{"compound": "4H-SiC", "space_group": "P63mc", "system": "pair made of a Sc substitutional on Si and Si on the C site, 4H polytype, charge +3, on the Si site with 4 C at 1.88 to 1.89 Å and the C site with 4 Si at 1.89 Å, atom: Sc with 6 Si at 2.30 to 2.82 Å and 4 C at 2.36 to 2.69 Å, part of the defect", "method": "PBEsol ΔSCF on r2SCAN geometries", "remark": "such values missed their lab check, which had only other elements; less sure, as charge may have moved towards the hole", "core-level Sc 2p binding-energy shift (relative to Sc on Si's site at charge -1) [eV]": 1.81}
{"compound": "baddeleyite-type HfO2", "system": "pair made of a Sc substitutional on Hf and a Ta substitutional on Hf, charge 0, atom: Sc with 7 O at 2.05 to 2.30 Å, part of the defect", "method": "r2SCAN ΔSCF", "remark": "such values missed their lab check, which had only other elements", "core-level Sc 2p binding-energy shift (relative to Sc on Hf's site at charge -1) [eV]": 0.31, "initial-state part of the Sc 2p shift (relative to Sc on Hf's site at charge -1) [eV]": 0.33, "final-state (screening) part of the Sc 2p shift (relative to Sc on Hf's site at charge -1) [eV]": -0.02}